First-principles data

r²SCAN predicts that HfFe₂Al₅ (space group I4/mmm) has a D_calc of 5.99 g/cm^3.

r²SCAN gives Cu₃AuIn (space group Imma) a Cu 3d orbital occupancy per atom of 9.8, an occupied Cu 3d band center relative to the Fermi level of -2.97 eV, an Au 5d orbital occupancy per atom of 9.7, an occupied Au 5d band center relative to the Fermi level of -5.25 eV, an In 5s orbital occupancy per atom of 1.3 and an occupied In 5s band center relative to the Fermi level of -6.40 eV.

r²SCAN predicts that Pd₅Pt₂Cu (space group I4/mmm) has an E_f of -0.04 eV atom⁻¹.

r²SCAN predicts that Ti₈NiSn₂ (space group Cm) has a Sn 5p orbital occupancy per atom of 3.3 and an occupied Sn 5p band center relative to the Fermi level of -3.13 eV.

r2SCAN+rVV10 shifted to the HSE06 gap gives (NH₄)₂HAsO₄ (space group P2₁/c) a direct-transition absorption onset at α = 1 × 10⁴ cm⁻¹ of 6.70 eV, a calculated absorption onset relative to the band gap of 0.60 eV, a direct-transition absorption onset at α = 10 × 10⁴ cm⁻¹ of 7.18 eV, a direct-transition absorption coefficient α(589 nm) of 0.00 per μm and an ideal solar cell efficiency for a 0.5 μm thick absorber with direct absorption only of 0.0 %.

r2SCAN+U gives CaBiMnO₅ (space group P2₁/c) a net magnetization of 0.25 μ_B/atom.

r²SCAN gives Pu₂H₄Se (space group R3̄m) a selenium electric field gradient (Vzz) of 5.26 ×10²¹ V/m² and a Se quadrupolar asymmetry parameter ηQ of 0.00.

r2SCAN+rVV10 gives La6NiRu2Cl3 (space group C2/m) a ⟨V_Bader⟩(La) of 24.9 Å3, a ⟨V_Bader⟩(Ni) of 26.2 Å3, a ⟨V_Bader⟩(Ru) of 29.8 Å3 and a ⟨V_Bader⟩(Cl) of 30.3 Å3.